DFT results

At the r²SCAN+rVV10 level, initially clean Ge(100)-p(2×2) with buckled dimers after adsorption of 12.5 H atoms per nm² (A = 1.28 nm² per surface cell) (remark: a rebuilt layer, which a real surface needn't reach; from a provisional projection) shows a mean H-Ge ICOHP (added H bonded to 1 Ge) of -6.03 eV and a mean H-Ge bond order ICOBI (added H bonded to 1 Ge) of 0.94.